Within r2SCAN+rVV10, the reaction O-H* + MoF6 → O-MoF5* + HF on amorphous WO3 slab with a surface OH density of 4.1 per nm², modeling the native oxide on tungsten (1.46 nm² surface unit cell) (remark: one patch of a glass that a learned potential made) is found to have a Bader charge of the reacting O atom at the transition state of -1.16 e, a Bader charge of the reacting H atom at the transition state of 0.70 e, a Bader charge of the reacting Mo atom at the transition state of 3.16 e and a Bader charge of the reacting F atom at the transition state of -0.69 e. The reaction O-H* + HfCl4 → O-HfCl3* + HCl at a full inhibitor layer of acetylacetone (enol) (bound by Hacac + OH* → C5H7O2* + H2O; 3.1 per nm²) on a-Ta2O5 with a surface OH coverage of 4.7 per nm² (1.27 nm² surface unit cell) was studied in r2SCAN+rVV10 (remark: one patch of a glass that a learned potential made; the slab has a lower form), where its Bader charge of the reacting O atom at the transition state equals -1.25 e, its Bader charge of the reacting H atom at the transition state equals 0.45 e, its Bader charge of the reacting Hf atom at the transition state equals 2.57 e and its Bader charge of the reacting Cl atom at the transition state equals -0.53 e. Within r2SCAN+rVV10, the reaction Mo(CO)6 → Mo(CO)5* + CO at a full inhibitor layer of 1,2,4-triazole (bound by triazole + OH* → C2H2N3* + H2O; 2.7 per nm²), less one molecule per cell, on a-Al2O3 with a surface OH coverage of 7.2 per nm² (1.11 nm² surface unit cell) (remark: one patch of a glass that a learned potential made; the slab has a lower form) is found to have a Bader charge of the reacting O atom at the transition state of -1.39 e, a Bader charge of the reacting Mo atom at the transition state of 1.47 e and a Bader charge of the reacting C atom at the transition state of 1.07 e. The reaction GeH4 → GeH3* + H* on a-HfO2 with a surface OH coverage of 6.7 per nm² (1.19 nm² surface unit cell) was studied in r2SCAN+rVV10 (remark: one patch of a glass that a learned potential made), where its Bader charge of the reacting O atom at the transition state equals -1.36 e, its Bader charge of the reacting Hf atom at the transition state equals 2.64 e, its Bader charge of the reacting Ge atom at the transition state equals 1.63 e and its Bader charge of the reacting H atom at the transition state equals -0.57 e. Within r2SCAN+rVV10, the reaction O-H* + Hf(NMe2)4 → O-Hf(NMe2)3* + HNMe2 (Hf(NMe2)4 = tetrakis(dimethylamido)hafnium) at a full inhibitor layer of butanoic acid (bound by nPrCOOH + OH* → C4H7O2* + H2O; 3.4 per nm²) on a-SiO2 with a surface OH coverage of 4.1 per nm² (1.45 nm² surface unit cell) (remark: an unconfirmed saddle; one patch of a glass that a learned potential made; the slab has a lower form) is found to have a Bader charge of the reacting O atom at the transition state of -1.52 e, a Bader charge of the reacting H atom at the transition state of 0.62 e, a Bader charge of the reacting Hf atom at the transition state of 2.47 e and a Bader charge of the reacting N atom at the transition state of -1.22 e. Within r2SCAN+rVV10, the reaction O-H* + MoOF4 → O-MoOF3* + HF on a-TiO2 with a surface OH coverage of 4.1 per nm² (1.46 nm² surface unit cell) (remark: one patch of a glass that a learned potential made) is found to have a Bader charge of the reacting O atom at the transition state of -1.14 e, a Bader charge of the reacting H atom at the transition state of 0.67 e, a Bader charge of the reacting Mo atom at the transition state of 2.94 e and a Bader charge of the reacting F atom at the transition state of -0.73 e. Within r2SCAN+rVV10, the reaction O-H* + hexyne → O-(hexyne·H)* (hexyne = 3-hexyne) on β-Si3N4(0001) with 6.0 OH/nm² and 6.0 NH/nm² (1.50 nm² surface unit cell) (remark: the slab has a lower form) is found to have a Bader charge of the reacting O atom at the transition state of -1.51 e and a Bader charge of the reacting H atom at the transition state of 0.34 e. Within r2SCAN+rVV10, the reaction O-H* + AlMe2Cl → O-AlMeCl* + CH4 (first ligand exchange) on hydroxylated monoclinic ZrO2(-111), with 4.5 bridging OH per nm² (1.33 nm² cell) is found to have a Bader charge of the reacting O atom at the transition state of -1.44 e, a Bader charge of the reacting H atom at the transition state of 0.51 e, a Bader charge of the reacting Al atom at the transition state of 2.49 e and a Bader charge of the reacting C atom at the transition state of -0.60 e.